First-principles data

r2SCAN+rVV10 predicts that the band of the torsion of CH3 bonded to N (mixed with the skeletal bend at Ti bonded to three Ir and three N; 5 modes per cell) at the reacting site after the step Ti(NMe2)4 → Ti(NMe2)3* + NMe2* on bare Ir(111) surface (slab model with a cell area of 1.0 nm²) (remark: such values missed their lab check in r2SCAN+rVV10; the product may have lower forms) has a harmonic wavenumber of the lowest mode in the band of 307 cm-1 and a harmonic frequency ω of the band's highest-frequency mode of 383 cm-1. r2SCAN+rVV10 gives the band of the rock of CH3 bonded to Si (mixed with the antisymmetric Si-C stretch of CH3 bonded to Si; the 2nd highest in wavenumber of 3 such; 2 modes per cell) at the reacting site before the step O-SiMe3* + Al2Me6 → O-Al2Me5* + SiMe4 (earlier: SiMe3(NMe2) binds at O-H and loses NMe2 as HNMe2) on α-cristobalite SiO2(101) with 4.9 single silanols per nm² (1.6 nm² cell) (remark: such values missed their lab check in r2SCAN+rVV10) a harmonic wavenumber of the lowest mode in the band of 758 cm-1 and a harmonic frequency ω of the band's highest-frequency mode of 768 cm-1. r2SCAN+rVV10 gives the band of the Si-N stretch of NH2 bonded to Si (mixed with the motion of the slab's own bonds; 5 modes per cell) at the reacting site before the step Ru(dmbd)(CO)3 → Ru(dmbd)(CO)2* + CO (dmbd = 2,3-dimethylbutadiene) on β-Si3N4(0001) with 6.0 NH2 and 6.0 NH per nm² (1.5 nm² cell) (remark: such values missed their lab check in r2SCAN+rVV10) a harmonic wavenumber of the lowest mode in the band of 825 cm-1, a harmonic frequency ω of the band's highest-frequency mode of 848 cm-1, a harmonic wavenumber ν̃ probed by a surface-normal electric field of 848 cm-1 and a harmonic frequency ω as probed by a surface-parallel IR field of 831 cm-1. r2SCAN+rVV10 predicts that the band of the torsion of CH3 bonded to Si (mixed with the skeletal bend at OH bonded to two Al; 3 modes per cell) at the reacting site before the step O-SiMe3* + ZnEt2 → O-ZnEt* + SiMe3Et (earlier: SiMe3(NMe2) binds at O-H and loses NMe2 as HNMe2) on hydroxylated α-Al2O3(0001), with 15.3 bridging OH per nm² (1.4 nm² cell) (remark: such values missed their lab check in r2SCAN+rVV10; less sure, as it couples to atoms that were held) has a harmonic wavenumber of the lowest mode in the band of 320 cm-1, a harmonic frequency ω of the band's highest-frequency mode of 341 cm-1, a harmonic wavenumber ν̃ probed by a surface-normal electric field of 331 cm-1 and a harmonic frequency ω as probed by a surface-parallel IR field of 338 cm-1. r2SCAN+rVV10 predicts that the band of the rock of CH3 bonded to Si (the higher in wavenumber of 2 such; 2 modes per cell) at the reacting site after the step O-H* + O-SiMe2(NMe2)* → (O)2SiMe2* + HNMe2 (earlier: SiMe2(NMe2)2 binds at O-H and loses NMe2 as HNMe2) on amorphous InGaZnO4 slab bearing 6.9 OH per square nanometer of surface (slab model with a cell area of 1.2 nm²) (remark: such values missed their lab check in r2SCAN+rVV10; one small patch, and a learned potential made the glass; the product may have lower forms) has a harmonic wavenumber of the lowest mode in the band of 835 cm-1 and a harmonic frequency ω of the band's highest-frequency mode of 851 cm-1. r2SCAN+rVV10 gives the band of the umbrella of CH3 bonded to N (mixed with the antisymmetric deformation of CH3 bonded to N; 10 modes per cell) at the reacting site after the step Ta(NMe2)5 → Ta(NMe2)4* + NMe2* on bare Ru(0001) surface (slab model with a cell area of 1.0 nm²) (remark: such values missed their lab check in r2SCAN+rVV10; the product may have lower forms) a harmonic wavenumber of the lowest mode in the band of 1393 cm-1 and a harmonic frequency ω of the band's highest-frequency mode of 1452 cm-1.